Zr6Mn7 [R-3m], (10-11) slab, 8.4 Å thick film | GGA-PBEsol (remark: doubtful) | computed electronic band gap 0.0 eV
GdV4Mn3O12 [Im-3], point defect Ni(Mn), 1 out of 6 | r²SCAN | DOS within ~0.4 eV of E_F 0.363 states/eV per atom | spin polarisation near the Fermi level 93.60 % | net magnetic moment of the simulation cell (spin only) 49 μ_B | maximum local spin moment 7.005 μ_B
CuMoO4-III [P-1], (100) slab, 4.6 Å thick film | HSE06 (remark: not the ground state) | computed electronic band gap 2.0 eV
YRuAl11 [C2/m], point defect Sr(Y), 1 out of 4 | SOGGA | DOS within ~0.4 eV of E_F 0.405 states/eV per atom
Mg2CdZnS4 [P3m1], Al substituting for Cd (site 2 of 2), 1 in 6 | HSE06 | computed maximum gap around the Fermi energy 2.317 eV | computed energy separation between the highest filled and lowest empty states 0.000 eV
chalcopyrite CuAlS2 [I-42d] | HSE06 | computed maximum gap around the Fermi energy 3.189 eV | computed energy separation between the highest filled and lowest empty states 3.189 eV [measured: band gap = 3.5 eV (chalcopyrite)]
BaCoO3 [R-3m], point defect v(Ba)^{0} (19-fold site), 30-atom supercell, elemental reference states | r²SCAN | E_form 8.4 eV
Y2ZrN3 [I4/mmm], point defect La(Y), 1 out of 10 | HSE06 | DOS within ~0.4 eV of E_F 0.162 states/eV per atom
YZr3Cu2 [P4mm] | GGA-PBEsol | K_0 98 GPa
Ca2CoC2N2 [C2/c], point defect Cu(Co), 1 out of 4 | LDA (remark: doubtful: it includes the strain energy of another functional's geometry) | substitution energy E_sub 1.8 eV
Ir2Co5 [C2/m], (001) slab, 5.6 Å thick film | mTASK | magnetization M 1.9 μB/atom
Pb2ClF5 [I4mm] | LDA | average electron effective mass 0.49 m_e
Zr2TiPd3GeSi2 [Imm2] | GGA-PBEsol | hole eff. mass (directional harmonic avg.) 0.685 m_e | 50th-percentile optical transition energy 2.702 eV | Ti3Pd3GeSi2–Zr3Pd3GeSi2 mixing energy (Imm2 endmembers as reference) 8.790 meV per atom
LaFeAl4 [Pmma], (001) surface, 6.9 Å film | AM05 (remark: doubtful: it includes the strain energy of another functional's geometry) | specific surface energy 1.3 J m-2
WMo2S3Se3 [P3m1] | PBE0-1/3 | computed maximum gap around the Fermi energy 2.055 eV | computed energy separation between the highest filled and lowest empty states 2.055 eV
RuNi4Al5 [P4/mmm], Cd substituting for Al (site 3 of 3), 1 in 20 | r2SCAN+SOC (remark: doubtful: it includes the strain energy of another functional's geometry) | substitution energy E_sub 1.8 eV
InGaAl8P8Sb2 [C2] | GGA-PBEsol | enthalpy of formation -0.4 eV per atom
Sr4AuGa [P4/mmm] | rMS-RPBEl | DOS within ~0.2 eV of E_F 0.877 states/eV per atom
TiSnSb [Fddd] | LDA | DOS within ~0.4 eV of E_F 0.647 states/eV per atom
ordered Hf0.5Zr1.5N [Amm2], (010) slab, 15.2 Å thick film | rev-vdW-DF2 | vacuum work function 3.6 eV
Bi2Sb4Te9 [P3m1], point defect Sn(Sb) (site 2 of 4), 1 out of 12 | vdW-DF-C09 | substitution energy E_sub -0.2 eV
Sc4MoAl3 [I4/mmm], point defect Sc(Al)^{0} (8-fold site), 32-atom supercell, elemental reference states | r²SCAN | E_form 1.8 eV
Ca2RuZn3 [R-3m], point defect Ca(Ru)^{0}, 24-site supercell | r2SCAN+D3(BJ)-ATM | DOS within ~0.4 eV of E_F 0.524 states/eV per atom
Sn2Ge3STe4 [Cm], point defect Bi(Ge) (6-fold site), 1 out of 9 | r²SCAN | a-axis length 7.730 angstrom | unit-cell edge length b 20.83 angstrom | unit-cell parameter c 4.570 angstrom | average nearest-neighbor distance at the 6-coordinate dopant site 3.165 angstrom | per-atom volume change ΔV/V_0 0.503 %
SrPb2O2Cl2 [C2/m], free-standing 2D crystal, thickness of 3 layers | HISS | average electron effective mass 0.51 m_e
CaF2 [Fm-3m], Er substituting for Ca, 1 in 8 | GGA-PBEsol | a-axis length 5.440 angstrom | average nearest-neighbor distance at the 8-coordinate dopant site 2.376 angstrom | per-atom volume change ΔV/V_0 1.059 %
Pd12CuSb3 [P4/mmm], point defect v(Sb)^{0} (site 1 of 2), 32-site supercell | AM05 | DOS within ~0.4 eV of E_F 0.775 states/eV per atom
TaTe5 [Cmcm], point defect v(Te)^{0} (6-fold site), Ta-rich case, periodic cell with 36 atoms | HSE06+D3(BJ) (remark: doubtful: it includes the strain energy of another functional's geometry) | E_form 0.7 eV
Sc4ZrRh [C2/m], (110) surface, 6.3 Å film | vdW-DF-cx (remark: doubtful: it includes the strain energy of another functional's geometry) | specific surface energy 1.8 J m-2
MgCd4BeS3Te3 [Cm] | HSE06 | computed electronic band gap 1.8 eV
Sr2FeO3 [Immm] | r2SCAN+rVV10 | mean atomic volume 15 Å³ per atom
PtAg2Cu4 [R3m], (11-20) surface, 4.1 Å film | r²SCAN | specific surface energy 1.5 J m-2